Calculated properties

With HSE06, we obtain for the Na–B complex (NaMg–BMg) in MgO (most stable geometry for each charge state) (remark: not checked against measurements) a (0/1-) CTL above the VBM of 6.33 eV, a pressure coefficient of ε(0/-1) − E_V of 4 meV/GPa and a linear pressure coefficient of E_CBM − ε(0/-1) of 61 meV/GPa.

Calculations on the Y–C complex (YHf–CO) in ferroelectric orthorhombic HfO2 (most stable geometry for each charge state) with HSE06 (remark: its two charges lie on unlike sites or axes; not checked against measurements) yield a (1+/0) CTL above the VBM of 3.28 eV, a pressure coefficient of ε(+1/0) − E_V of -6 meV/GPa and a linear pressure coefficient of E_CBM − ε(+1/0) of 15 meV/GPa.

With dielectric-dependent range-separated hybrid r2SCAN, we obtain for the Zr_Mo+O_S complex, two substituents on neighbouring sites, in isolated free-standing monolayer 2H-MoS2 (remark: such values missed their lab check) a (1+/0) CTL above the VBM of 0.24 eV, a (1+/0) CTL below the CBM of 2.52 eV, a (+1/0) charge transition level relative to the vacuum level of -6.42 eV, a (0/1-) CTL above the VBM of 1.20 eV, a (0/1-) CTL below the CBM of 1.55 eV and a (0/-1) charge transition level relative to the vacuum level of -5.45 eV.

Calculations on antimony interstitial in amorphous AlN (cell average, taking the minimum-energy configuration from each cell) with r2SCAN+rVV10 on r2SCAN geometries (remark: not checked against measurements; a learned potential made the glass) yield a (3+/2+) CTL above the VBM of 0.06 eV and a (2+/1+) CTL above the VBM of 0.37 eV.